clean nickel (111) surface, ordered monolayer of the carboxylic acid C12H25NO2 (R-COOH → RCOO* + ½ H2, R = 11-aminoundecyl), 2-molecule cell, 5.5 molecules/nm²; rev-vdW-DF2 (remark: this kind of calculation missed its lab check); film thickness from the topmost atom of the uncoated substrate to the topmost atom of the monolayer, ignoring hydrogen: 16.7 angstrom
bare TiN(100), ordered monolayer of the carboxylic acid C7HF5O2 (R-COOH → RCOO* + ½ H2, R = pentafluorophenyl), 3.2 molecules per nm², 2 per cell; rev-vdW-DF2 (remark: this kind of calculation missed its lab check); film thickness from the topmost atom of the uncoated substrate to the topmost atom of the monolayer, ignoring hydrogen: 7.0 angstrom
clean hexagonal La$_{2}$O$_{3}$(0001), ordered monolayer of the amine C12H27N (R-NH2 → RNH2*, R = dodecyl), 2-molecule cell, 3.74 molecules/nm²; rev-vdW-DF2 (remark: this kind of calculation missed its lab check); film thickness from the topmost atom of the uncoated substrate to the topmost atom of the monolayer, ignoring hydrogen: 11.5 angstrom
clean molybdenum (110) surface, ordered monolayer of the alcohol C8H18O (R-OH → RO* + ½ H2, R = octyl), 1-molecule cell, 3.58 molecules/nm²; rev-vdW-DF2 (remark: this kind of calculation missed its lab check); film thickness from the topmost atom of the uncoated substrate to the topmost atom of the monolayer, ignoring hydrogen: 8.3 angstrom
(111) face of Si with one Si–H bond per top-layer atom, ordered monolayer of the alkene C8H3F5 (Si-H* + R-CH=CH2 → Si-CH2CH2R*, R = pentafluorophenyl), 2-molecule cell, 3.13 molecules/nm²; rev-vdW-DF2 (remark: this kind of calculation missed its lab check); film thickness from the topmost atom of the uncoated substrate to the topmost atom of the monolayer, ignoring hydrogen: 8.3 angstrom
clean iridium (111) surface, ordered monolayer of the carboxylic acid C12H24O2 (R-COOH → RCOO* + ½ H2, R = undecyl), 2-molecule cell, 4.49 molecules/nm²; rev-vdW-DF2 (remark: this kind of calculation missed its lab check); film thickness from the topmost atom of the uncoated substrate to the topmost atom of the monolayer, ignoring hydrogen: 13.8 angstrom
bare ZrN(100), ordered monolayer of the thiol C8H18S (R-SH → RS* + ½ H2, R = octyl), 4.77 molecules per nm², 1 per cell; rev-vdW-DF2 (remark: this kind of calculation missed its lab check); film thickness from the topmost atom of the uncoated substrate to the topmost atom of the monolayer, ignoring hydrogen: 11.1 angstrom
bare rutile GeO2(110), ordered monolayer of the amine C10H6F17N (R-NH2 → RNH2*, R = 1H,1H,2H,2H-perfluorodecyl), 3.74 molecules per nm², 2 per cell; rev-vdW-DF2 (remark: this kind of calculation missed its lab check; sensitive to the slab's thickness); film thickness from the topmost atom of the uncoated substrate to the topmost atom of the monolayer, ignoring hydrogen: 13.1 angstrom
TiO$_{2}$ (anatase, (101) surface, no adsorbates), ordered monolayer of the carboxylic acid C8H8O2 (R-COOH → RCOO* + H*, R = benzyl, H* on a surface anion), 2-molecule cell, 5.17 molecules/nm²; rev-vdW-DF2 (remark: this kind of calculation missed its lab check); film thickness from the topmost atom of the uncoated substrate to the topmost atom of the monolayer, ignoring hydrogen: 7.4 angstrom
clean silver (111) surface, ordered monolayer of the alkyne C12H5F17 (R-C≡CH → RCC* + ½ H2, R = 1H,1H,2H,2H-perfluorodecyl), 1-molecule cell, 2.78 molecules/nm²; rev-vdW-DF2 (remark: this kind of calculation missed its lab check); film thickness from the topmost atom of the uncoated substrate to the topmost atom of the monolayer, ignoring hydrogen: 12.2 angstrom
clean palladium (111) surface, ordered monolayer of the phosphonic acid C4H11O3P (R-PO(OH)2 → RPO3H* + ½ H2, R = butyl), 1-molecule cell, 5.09 molecules/nm²; rev-vdW-DF2 (remark: this kind of calculation missed its lab check; r2SCAN+rVV10's magnetism here may be an artefact); film thickness from the topmost atom of the uncoated substrate to the topmost atom of the monolayer, ignoring hydrogen: 7.5 angstrom
clean platinum (111) surface, ordered monolayer of the phosphonic acid C10H6F17O3P (R-PO(OH)2 → RPO3* + H2, R = 1H,1H,2H,2H-perfluorodecyl), 1-molecule cell, 3.75 molecules/nm²; rev-vdW-DF2 (remark: this kind of calculation missed its lab check); film thickness from the topmost atom of the uncoated substrate to the topmost atom of the monolayer, ignoring hydrogen: 15.4 angstrom
adsorbate-free GaN(10$\bar{1}$0), ordered monolayer of the phosphonic acid C7H9O3P (R-PO(OH)2 → RPO3H* + H*, R = benzyl, H* on a surface anion), 1-molecule cell, 3.04 molecules/nm²; rev-vdW-DF2 (remark: this kind of calculation missed its lab check; protons moved, so the layer isn't quite the equation's product); film thickness from the topmost atom of the uncoated substrate to the topmost atom of the monolayer, ignoring hydrogen: 6.4 angstrom
clean niobium (110) surface, ordered monolayer of the amine C12H27N (R-NH2 → RNH2*, R = dodecyl), 2-molecule cell, 3.72 molecules/nm²; rev-vdW-DF2 (remark: this kind of calculation missed its lab check); film thickness from the topmost atom of the uncoated substrate to the topmost atom of the monolayer, ignoring hydrogen: 12.3 angstrom
bare tetragonal SrTiO3(001), TiO2-ended, ordered monolayer of the thiol C8H18S (R-SH → RS* + H*, R = octyl, H* on a surface anion), 1-molecule cell, 3.3 molecules/nm²; rev-vdW-DF2 (remark: this kind of calculation missed its lab check); film thickness from the topmost atom of the uncoated substrate to the topmost atom of the monolayer, ignoring hydrogen: 8.6 angstrom
clean aluminum (111) surface, ordered monolayer of the sulfonic acid C8H18O3S (R-SO3H → RSO3* + ½ H2, R = octyl), 1-molecule cell, 4.84 molecules/nm²; rev-vdW-DF2 (remark: this kind of calculation missed its lab check); film thickness from the topmost atom of the uncoated substrate to the topmost atom of the monolayer, ignoring hydrogen: 11.5 angstrom
clean copper (100) surface, ordered monolayer of the sulfonic acid C6H6O3S (R-SO3H → RSO3* + ½ H2, R = phenyl), 2-molecule cell, 4.51 molecules/nm²; rev-vdW-DF2 (remark: this kind of calculation missed its lab check); film thickness from the topmost atom of the uncoated substrate to the topmost atom of the monolayer, ignoring hydrogen: 7.0 angstrom
bare Rh(111), ordered monolayer of the sulfonic acid C6H6O3S (R-SO3H → RSO3* + ½ H2, R = phenyl), 4.6 molecules per nm², 2 per cell; rev-vdW-DF2 (remark: this kind of calculation missed its lab check); film thickness from the topmost atom of the uncoated substrate to the topmost atom of the monolayer, ignoring hydrogen: 7.1 angstrom
adsorbate-free NiAl(110), ordered monolayer of the amine C10H6F17N (R-NH2 → RNH2*, R = 1H,1H,2H,2H-perfluorodecyl), 2-molecule cell, 3.46 molecules/nm²; rev-vdW-DF2 (remark: this kind of calculation missed its lab check); film thickness from the topmost atom of the uncoated substrate to the topmost atom of the monolayer, ignoring hydrogen: 13.8 angstrom
4H-SiC(0001), with one OH on each top Si atom, ordered monolayer of the aminosilane C11H19NSi (O-H* + R-SiMe2(NMe2) → O-SiMe2R* + HNMe2, R = benzyl), 2.44 molecules per nm², 1 per cell; rev-vdW-DF2 (remark: this kind of calculation missed its lab check; on the hexagonally stacked one of this polytype's two terraces); film thickness from the topmost atom of the uncoated substrate to the topmost atom of the monolayer, ignoring hydrogen: 6.8 angstrom
α-quartz SiO2(10-10) with 7.6 vicinal silanols per nm², ordered monolayer of the silanetriol C4H12O3Si (O-H* + R-Si(OH)3 → O-Si(OH)2R* + H2O, R = butyl), 1-molecule cell, 3.82 molecules/nm²; rev-vdW-DF2 (remark: this kind of calculation missed its lab check; the silanes aren't cross-linked); film thickness from the topmost atom of the uncoated substrate to the topmost atom of the monolayer, ignoring hydrogen: 5.4 angstrom
OH-terminated α-Al$_{2}$O$_{3}$(0001) with a bridging OH density of 15.3 nm⁻², ordered monolayer of the aminosilane C15H36N2Si (O-H* + R-SiMe2(NMe2) → O-SiMe2R* + HNMe2, R = 11-aminoundecyl), 2-molecule cell, 2.04 molecules/nm²; rev-vdW-DF2 (remark: this kind of calculation missed its lab check); film thickness from the topmost atom of the uncoated substrate to the topmost atom of the monolayer, ignoring hydrogen: 9.5 angstrom
clean (001) surface of monoclinic ZrO$_{2}$, ordered monolayer of the alcohol C12H26O (R-OH → RO* + H*, R = dodecyl, H* on a surface anion), 2-molecule cell, 2.48 molecules/nm²; rev-vdW-DF2 (remark: this kind of calculation missed its lab check; includes a rearrangement of the surface); film thickness from the topmost atom of the uncoated substrate to the topmost atom of the monolayer, ignoring hydrogen: 7.8 angstrom
clean rhenium (0001) surface, ordered monolayer of the phosphonic acid C10H6F17O3P (R-PO(OH)2 → RPO3H* + ½ H2, R = 1H,1H,2H,2H-perfluorodecyl), 1-molecule cell, 3.81 molecules/nm²; rev-vdW-DF2 (remark: this kind of calculation missed its lab check); film thickness from the topmost atom of the uncoated substrate to the topmost atom of the monolayer, ignoring hydrogen: 15.4 angstrom